Formula, Space group, Theory, Remark, Energy of formation [eV/atom]
rhombohedral NiPt3S8, R-3m, r2SCAN+D3(BJ), -, -0.46
rhombohedral MoNbS2Se2, R3m, DFT (LDA), doubtful: it includes the strain energy of another functional's geometry, -0.95
PtNiCu3Al5, P4mm, r2SCAN-L, doubtful: it includes the strain energy of another functional's geometry, -0.43
monoclinic Sn2NbTe3SSe2, Cm, optB88-vdW, -, -0.43